Calculated properties

* wurtzite gallium phosphide (space group P6₃mc), uniaxial strain ε = -0.8% along [0001]: DFT-PBEsol average transverse strain 0.137 %
* monoclinic hafnium silicate (HfSiO₄) (space group P2₁), under biaxial strain of -3% in the (001) plane, other dimensions fixed: DFT-PBEsol ⟨dNN⟩ 1.723 Å, minimum first-shell coordination distance d_min of Hf 1.919 Å, longest Hf–neighbour distance in the first coordination sphere 1.947 Å
* RuAl (space group P-6m2): SevenNet-l3i5 (machine-learned potential) lowest Γ-point phonon frequency excluding acoustic modes (imaginary reported as negative) 226.8 cm-1
* tetragonal Cd₄Sn₃Pb (space group I4̄2m), fixed In₄Sn₃Pb cell: PBE+D3 D(E) averaged from about 0.2 eV below to about 0.2 eV above EF 0.597 states/eV per atom